Computed values

- atomic O adsorbed on Ir(111), with a quarter layer of O in fcc hollows (2×2), θ = 0.98 nm⁻²: rev-vdW-DF2 length of the shortest adsorbate-to-surface O-Ir bond 2.02 Å